At the TASK level, V_O near the SiO2/4H-SiC(1-100) interface (at a depth of 5.5 Å in amorphous SiO2 from interface 2, 2-fold coordinated by Si) (remark: one site in one model; a metastable level in HSE06; the same calculation in HSE06 missed its lab check) shows a Fermi level above the 4H-SiC VBM at which charge states +2 and +1 have equal formation energy of 0.85 eV.